Compound & System & Functional & Remark & Initial-state W 4f BE with the defect minus that without it, for one atom 3.0 Å from the defect center [eV] & Initial-state Hf 4f BE with the defect minus that without it, for one atom 3.0 Å from the defect center [eV] & Initial-state W 4f BE shift due to the defect for the atom with the lower of 2 distinct values 3.1 Å from its center [eV] & Initial-state W 4f core-level shift (CLS) in binding energy due to the defect for a single atom at 3.1 Å from its centre (higher in value of 2 inequivalent sites there) [eV] & Initial-state W 4f BE with the defect minus that without it, for one atom 3.2 Å from the defect center [eV] & Mean initial-state O 1s core-electron binding energy shift (ΔCEBE) induced by the defect on 2 atoms lying 3.3 Å from its centre [eV] \\
\hline
sandwich of m-phase HfO$_{2}$(010) between tungsten (110) slabs (oxygen content raised by 5.6 atoms per nm²) & Al on W's site (in the electrode's outer plane; nearest its centre are Al at 0.0 Å, O at 1.9 Å and W at 2.7 Å) in a stack & PBEsol on r2SCAN geometries & atoms' shifts narrowly missed their lab check; one small model of the interface & 0.03 & 0.25 & -0.06 & 0.00 & 0.04 & 0.05 \\